Formula	Symmetry	Case	Functional	Result
ScHfGa$_6$	P4/mmm	-	v2-sregTM	density of states within about 0.4 eV of the Fermi level 0.325 states/eV per atom
ZrSe$_2$	P6$_3$mc	freestanding sheet, 2 layers thick	r²SCAN+D3(BJ)	mean electron mass 0.40 m_e
Y$_2$S$_2$Se	Immm	As substitutional on S, substitution level 1/14	HSE06+SOC	net spin moment of the cell 0.933 μB; largest spin moment on one atom 0.305 μB; largest orbital moment on one atom, in size 0.038 μB
TaNbMo$_6$	P4/mmm	Hf substitutional on Nb, substitution level 1/4	HSEsol	density of states within about 0.4 eV of the Fermi level 0.437 states/eV per atom